{"formula": "NaLiTaNbO₆", "sg": "#5", "case": "neutral Cu at an interstitial site (Cuᵢ), pure-element reservoirs, 30-atom supercell", "xc": "r2SCAN", "remark": "doubtful: it includes the strain energy of another functional's geometry", "defect formation enthalpy ΔHf [eV]": 2.63}
{"formula": "Mg2Zn3SeTe4", "sg": "Cm", "case": "neutral Te vacancy (site 4 of 4), 30-atom cell, from the pure elements", "xc": "PBE+D3(BJ)", "remark": "doubtful: it includes the strain energy of another functional's geometry", "defect formation enthalpy ΔHf [eV]": 3.41}